formula  symmetry  theory  remark  formation energy per atom [eV per atom]  experiment
Mg4CdO5  C2/m  AM05  doubtful: it includes the strain energy of another functional's geometry  -2.37  -
LaCuAuAg  R3m, rhombohedral  r²SCAN+SOC  -  -0.39  -
TiRuAl2  F-43m, cubic  SCAN+rVV10  -  -0.68  -
WNbO4  Imm2, orthorhombic  SOGGA  -  -1.97  -
InBi2O4Br  P4/mmm, tetragonal  r²SCAN  -  -1.47  -
Zr3Pd4P4  I-42m, tetragonal  r²SCAN  -  -0.92  -
Cs2SrS2O8  R-3m  LDA  -  -2.41  -
CrS (chromium monosulfide)  P63/mmc, hexagonal  GGA-PBEsol  not the ground state  -0.52  CrS (α): formation enthalpy -155.65 kJ/mol, or -0.80658 eV/atom (298 K)
vacancy-ordered double perovskite Cs2ZrBr6  Fm-3m  LDA  -  -2.01  formation enthalpy -1665 kJ/mol (298 K)
InSiTe3  R-3, rhombohedral  r²SCAN+D3(BJ)  -  -0.30  -
TiMoCN  Pmm2  GGA-PBEsol  -  -0.65  -
BeZnSnPbBi4  I-4, tetragonal  LDA  doubtful: it includes the strain energy of another functional's geometry  0.21  -
Hf2NbMo3  R-3m, rhombohedral  OFR2  -  -0.14  -
TaMo7  Cmmm, orthorhombic  LDA  doubtful: it includes the strain energy of another functional's geometry  -0.04  -
YZrSnC  P-6m2, hexagonal  BEEF-vdW  -  -0.71  -
ZrNb2Mo  P4/mmm, tetragonal  HSE  -  0.00  -